At the r²SCAN+U+rVV10 level, molybdenum(III) chloride (MoCl3) (P-31c, trigonal) shows a total magnetic moment per atom of 0.0 μB/atom.
According to r²SCAN, CaMg3Al8 (P3m1, trigonal) has a total magnetic moment per atom of 0.0 μB/atom.
At the r²SCAN level, rocksalt tantalum monosulfide shows a total magnetic moment per atom of 0.0 μB/atom.
According to r²SCAN, Er3Si5 (P-62m) (remark: 4f moments left out) has a total magnetic moment per atom of 0.0 μB/atom.
According to r²SCAN, LiMg5In4 (P-1, triclinic) has a total magnetic moment per atom of 0.0 μB/atom.
At the r²SCAN level, Nb48GaSi15 (P1, triclinic) shows a total magnetic moment per atom of 0.0 μB/atom.
At the r²SCAN+rVV10 level, AgHg3Cd8Se12 (P1) shows a total magnetic moment per atom of 0.0 μB/atom.
According to r²SCAN, FeRh5Ga4 (R-3m, rhombohedral) has a total magnetic moment per atom of 0.0 μB/atom.
At the r²SCAN level, MgNb3Ru4 (I4/mmm, tetragonal) shows a total magnetic moment per atom of 0.0 μB/atom.
At the r²SCAN level, Cd3UO6 (P2_1/c, monoclinic) shows a total magnetic moment per atom of 0.0 μB/atom.
At the r²SCAN0 level, Sr24Hf5WO36 (P-3) (remark: the magnetic order is undecided) shows a total magnetic moment per atom of 0.0 μB/atom.
According to r²SCAN+rVV10, yttrium oxide hydroxide (YO(OH)) (P2_1/m, monoclinic) has a total magnetic moment per atom of 0.0 μB/atom.
At the r²SCAN level, CaNi2Si3 (I4/mmm, tetragonal) shows a total magnetic moment per atom of 0.0 μB/atom.
At the r²SCAN level, Zr3GeO (Cmcm) shows a total magnetic moment per atom of 0.0 μB/atom.
At the r²SCAN level, ScMnOs (Cmcm) shows a total magnetic moment per atom of 0.1 μB/atom.
According to r²SCAN, Y3IrGa3Ge2 (P-62m, hexagonal) has a total magnetic moment per atom of 0.0 μB/atom.
At the r²SCANh level, Ca2BiO2(AsO4) (Cmc2_1, orthorhombic) shows a total magnetic moment per atom of 0.0 μB/atom.
According to r²SCAN, Mg2ZrIn3 (Cmmm, orthorhombic) has a total magnetic moment per atom of 0.0 μB/atom.
At the r²SCAN level, Zr7Se (Fm-3m, cubic) shows a total magnetic moment per atom of 0.0 μB/atom.
At the r²SCAN+U level, CaBiVO5 (Pbca, orthorhombic) shows a total magnetic moment per atom of 0.0 μB/atom.
According to r²SCAN, Fe7Co4Ga (P4/mmm, tetragonal) has a total magnetic moment per atom of 2.1 μB/atom.
According to r²SCAN, HfZrN (P3m1, trigonal) has a total magnetic moment per atom of 0.0 μB/atom.
At the r²SCAN+rVV10 level, Lu3Pd2Ga9 (Immm, orthorhombic) shows a total magnetic moment per atom of 0.0 μB/atom.
According to r²SCAN, Zn15IrO12S4 (Cm, monoclinic) (remark: the magnetic order is undecided) has a total magnetic moment per atom of 0.0 μB/atom.
At the r²SCAN level, Tm2AlC (P6_3/mmc, hexagonal) (remark: 4f moments left out; the magnetic order is undecided) shows a total magnetic moment per atom of 0.1 μB/atom.
At the HSE06+D3 level, Sr3Ga2O6 (P2_1, monoclinic) shows a total magnetic moment per atom of 0.0 μB/atom.
At the r²SCAN+rVV10 level, Y4Cu2AuSb8 (P-4m2) shows a total magnetic moment per atom of 0.0 μB/atom.
At the r²SCAN level, CaS3O10 (P2_1/c, monoclinic) shows a total magnetic moment per atom of 0.0 μB/atom.
According to r²SCAN, ordered TiGe0.5Si1.5 (C222_1, orthorhombic) has a total magnetic moment per atom of 0.0 μB/atom.
At the r²SCAN level, LaZnGa3 (I4mm, tetragonal) shows a total magnetic moment per atom of 0.0 μB/atom.
At the r²SCAN level, Ta2Nb2Ru (I4/mmm, tetragonal) shows a total magnetic moment per atom of 0.0 μB/atom.
According to r²SCAN, Sc17Mo3ReO36 (P1, triclinic) (remark: the magnetic order is undecided) has a total magnetic moment per atom of 0.0 μB/atom.